First-principles data

| Formula | Symmetry | Case | Method | Theoretical band gap [eV] |
|---|---|---|---|---|
| SnGaAuS<sub>4</sub> | I-4, tetragonal | in the unit cell of AgGaSnS<sub>4</sub> | PBEsol | 0.80 |